Q: What does PBE+D3(BJ) give for Sb substituting for Se (next to 1 Cd and 3 Zn) in CdZnSSe (P3m1) (1 in 8) (remark: doubtful: it includes the strain energy of another functional's geometry)?
A: The substitution energy is 2.28 eV.

Q: What does PBE+D3(BJ) give for the (11-20) surface of rhombohedral IGZO (R3m, No. 160) (film 5.0 angstroms in thickness)?
A: The electron affinity is 4.68 eV.

Task: estimate the PBE0@PBE result for the (001) surface of rocksalt thallium bromide (Fm-3m, No. 225) (film 10.2 angstroms in thickness).
Answer: electron affinity 2.36 eV

Task: estimate the r2SCAN result for the (001) surface of wilkmanite (Ni3Se4) (C2/m) (10.5 Å film).
Answer: density of states within about 0.2 eV of the Fermi level 0.663 states/eV per atom

Task: estimate the PBE result for orthorhombic TiTaW2 (Cmm2, No. 35).
Answer: lattice constant a 3.207 Å, lattice constant b 4.581 Å, lattice constant c 9.107 Å, density 14.81 g/cm³, mean distance to the nearest neighbour 2.743 Å and shortest distance between two atoms 2.715 Å

Task: estimate the PBE result for the (101) surface of tetragonal Sc2Co (I4/mcm, No. 140) (film 6.3 angstroms in thickness).
Answer: work function 3.42 eV

Task: estimate the LDA result for S-site As in hexagonal HfReS2Se2 (P-6m2, No. 187) (1 of 8 replaced) (remark: doubtful: it includes the strain energy of another functional's geometry).
Answer: substitution energy 0.65 eV

Q: What does PBE give for monoclinic ordered Ge0.5Si1.5C3 (Cm, No. 8)?
A: The density of states within about 0.4 eV of the Fermi level is 0.170 states/eV per atom.